Computed values

Formula	System	Method	Remark	Mean oxygen–rhodium ICOHP for added oxygen bound to 3 rhodium atoms in a face-centered cubic hollow site [eV]	Mean O–Rh bond index ICOBI at the fcc adsorption site (added O coordinated by 3 Rh)
bare Rh(111) following oxygen adsorption, 4.0 × 10¹⁴ cm⁻² O added	cell area 0.75 nm²	r2SCAN+rVV10	from a provisional projection; r2SCAN+rVV10's magnetism here may be an artefact	-3.33	0.46